Calculated properties

Compound  Symmetry  System  Method  Result  experimental value
cubic Cs2AgYCl6  Fm-3m  (001) in-plane biaxial strain of +2%  PBEsol  density 3.724 g/cm³; mean distance to the nearest neighbour 2.830 Å; shortest distance from Cl to its first shell of neighbours 2.581 Å; longest distance from Cl to its first shell of neighbours 2.770 Å; strain normal to the (001) plane -1.879 %  -
orthorhombic WTiC2  Pmm2  -  PBEsol  density 10.18 g/cm³; mean distance to the nearest neighbour 2.166 Å; lattice constant a 2.781 Å; lattice constant b 2.929 Å; lattice constant c 5.124 Å; mean distance from the Ti site to its 6 nearest neighbours 2.221 Å  -
VO2  Imma  spins alternating (001) planes  PBEsol  density 3.056 g/cm³; mean distance to the nearest neighbour 1.788 Å  VO2 (monoclinic, P21/c): density = 4.65 g/cm³ (X-ray density)
tetragonal Hg2BeSeTe2  I-4m2  -  PBE  density 6.924 g/cm³; mean distance to the nearest neighbour 2.612 Å; lattice constant a 4.320 Å; lattice constant c 19.13 Å; mean distance from the Be site to its 4 nearest neighbours 2.518 Å  -